Computed values

the fourth transition state in the aqueous cleavage of the Ta-O bond of TaO(OH)2-OTaO(OH)2 (a cluster model of Ta2O5) by H3PO4, 6 further explicit waters, etchant at 1 mol/L, a path on which the metal first binds the new group; at this point: Ta-O breaks; ωB97M-V/SMD//B3LYP-D4; bond order (Wiberg) of the Ta–O linkage to the departing fragment 0.09; IAO partial charge of the central Ta 2.02 e; IAO-derived partial atomic charge on the O being displaced -0.70 e